Computed values

DD-PBE0 on HSE06 geometries predicts that Ni at the Ga position (Ni_Ga) in gallium(III) nitride (charge -1, spin 1, about C1 symmetry, nucleus: N with 3 Ga at 1.91 Å and 1 Ni at 2.02 Å, 2.02 Å from the atom with the most spin) has a ¹⁴N isotropic hyperfine coupling constant of 9.86 MHz, a ¹⁴N anisotropic hyperfine constant b (A∥ = a + 2b) of 2.02 MHz, a ¹⁴N NQCC of -0.65 MHz and a Voronoi atomic spin population ρ of 0.074 electrons.
r2SCAN on HSE06 geometries gives the C-vacancy pair (C_N–v_N) in beta-silicon nitride in No. 176 (charge -1, spin 1/2, on the N site with 3 Si at a mean 1.73 Å and the N site with 3 Si at a mean 1.74 Å, about Cs symmetry, nucleus: N with 3 Si at 1.72 to 1.75 Å, 1.75 Å from the atom with the most spin, mean of 2 alike) (remark: in a test radical the isotropic part was over 25% off the all-electron value) a ¹⁴N isotropic hyperfine coupling constant of 14.4 MHz and a ¹⁴N anisotropic hyperfine constant b (A∥ = a + 2b) of 1.87 MHz.
r2SCAN on HSE06 geometries predicts that the B-H pair (B_Si–H_i) in sinoite (disilicon dinitride oxide) (charge -1, spin 1/2, about C1 symmetry, nucleus: N with 3 Si at 1.72 Å, 2.63 Å from the atom with the most spin) (remark: this charge is never the stable one; in a test radical the isotropic part was over 25% off the all-electron value) has a ¹⁴N isotropic hyperfine coupling constant of 5.64 MHz and a ¹⁴N anisotropic hyperfine constant b (A∥ = a + 2b) of 1.84 MHz.
PBEsol on HSE06 geometries predicts that a missing Al atom (v_Al) in aluminum nitride (charge -2, spin 1/2, about Cs symmetry, nucleus: N with 4 Al at 1.89 to 1.90 Å, 2.89 Å from the atom with the most spin, mean of 2 alike) has a ¹⁴N isotropic hyperfine coupling constant of 2.57 MHz, a ¹⁴N anisotropic hyperfine constant b (A∥ = a + 2b) of 2.18 MHz, a ¹⁴N NQCC of -0.05 MHz and a Voronoi atomic spin population ρ of 0.039 electrons.
r2SCAN on HSE06 geometries predicts that interstitial B (B_i) in boron nitride in No. 216 (charge 0, spin 1/2, about C2v symmetry, nucleus: N with 4 B at 1.52 to 1.58 Å, 2.23 Å from the atom with the most spin, mean of 4 alike) (remark: in a test radical the isotropic part was over 25% off the all-electron value) has a ¹⁴N isotropic hyperfine coupling constant of 9.23 MHz and a ¹⁴N anisotropic hyperfine constant b (A∥ = a + 2b) of 1.22 MHz.